Computed values

According to DFT-LDA, Tl3SeF (100) (P2_1/m, No. 11) (t_film = 15.2 Å) has an electron affinity of 3.4 eV.